At the r2SCAN level, Mn at the Σ3 (112)[1-10] CTB in BCC Mo (dopant on Mo site, 1.37 dopant atoms/nm²) shows a shortest Mn-Mo distance of 2.70 Å, a Bader charge of the Mn solute of 0.21 e and an expansion normal to the boundary, relative to the clean one of -0.02 Å.